First-principles data

InGaSSe (Pmn21), (110) surface, 11.8 Å film by SCAN+rVV10 (remark: doubtful: the cells may differ in a second way, such as a distortion that only some of them made, so their differences needn't come from the stated change) -> ionization energy 5.66 eV